{"formula": "EuRhAs", "sg": "P63/mmc", "xc": "r2SCAN", "crystal density [g cm⁻³]": 8.46, "energy above the lowest-energy combination of other phases [meV/atom]": 36, "atomization energy per atom [eV per atom]": 4.52, "D(E_F) [per eV per atom]": 1.06}
{"formula": "AgHgSBr", "sg": "Pmc21", "lab value": "AgHgSBr (orthorhombic): density = 6.59 g/cm³ (X-ray density)", "xc": "r2SCAN", "crystal density [g cm⁻³]": 6.36, "energy above the lowest-energy combination of other phases [meV/atom]": 7, "atomization energy per atom [eV per atom]": 2.28}
{"formula": "Mg2Ag3", "sg": "P42/m", "xc": "r2SCAN", "crystal density [g cm⁻³]": 6.87, "energy above the lowest-energy combination of other phases [meV/atom]": 46, "atomization energy per atom [eV per atom]": 2.54, "D(E_F) [per eV per atom]": 0.29}
{"formula": "alpha-zinc thioaluminate", "lab value": "density = 3.306 g/cm³ (spinel, X-ray density)", "xc": "r2SCAN", "crystal density [g cm⁻³]": 3.27, "energy above the lowest-energy combination of other phases [meV/atom]": -27, "atomization energy per atom [eV per atom]": 4.13}